KZnAs in P6₃mc was studied in TPSS, where its computed smallest direct gap equals 0.225 eV. Within DFT-PBEsol, fluorite-type strontium dichloride in Fm3̄m is found to have a computed smallest direct gap of 5.350 eV. In the lab, SrCl2 (Fm-3m) shows a band gap of 7.5 eV.